formula	symmetry	system	method	result	expt.
omeiite (OsAs2)	-	-	WC	calculated electronic band gap 0.57 eV	optical gap 0.9 eV (298 K, approximate, diffuse reflectance)
BeCd2Te3	P3m1, No. 156	-	LDA (VWN)	calculated electronic band gap 0.83 eV	-
AgIn2AsS2	I-4m2, No. 119	-	TASK	calculated min. direct gap 0.874 eV	-
arsenopyrite (FeAsS)	-	at p = 4.5 GPa	r2SCAN	longest Fe–X distance (X = first-shell neighbor) 2.644 Å; relative volume change -2.702 %	-
Ge2BiSbSe5	Cm	-1% uniaxial strain along [100]	GW (G₀W₀@HSE06)	calculated min. direct gap 0.510 eV	-
CoAl2	Fm-3m	-	HSE06	elastic stiffness c44 47.30 GPa; ν_VRH 0.322; polycrystalline longitudinal sound velocity 6.789 km s⁻¹; polycrystalline transverse sound velocity 3.482 km s⁻¹; elastic-constant Debye temperature T_D 475.5 K	-
PdInAgCu	P4mm, No. 99	-	r2SCAN	product of resistivity and electron mean free path in the ab plane 8.650 10⁻¹⁶ Ω m²; ρλ along the c-axis 10.69 10⁻¹⁶ Ω m²	-
HfNi5	Cmmm, No. 65	-1.5% isotropic strain within the (100) plane	PBEsol	lowest zone-center optical phonon frequency (negative if imaginary) 124.3 1/cm	-